Crystal & System & Theory & Remark & log10 of the equilibrium fractional coverage by the intact molecule at 250 °C, ignoring reactions \\
\hline
clean TiN(100) surface & Mo(CO)6 adsorbed on a full inhibitor layer of 1-hexyne (bound by BuCCH → C6H9* + ½ H2; 5.6 per nm²), less one molecule per cell,, 1.78 nm² supercell, gas pressure 10 Pa & transition-state theory on r2SCAN+rVV10 & not checked against measurements; with estimated vibrations & -7.3 \\